crystal, case, functional, vibrational zero-point energy [eV]
gaseous HfCl2(NH2)2, name: diamidodichlorohafnium, ωB97X-D3(BJ), 1.405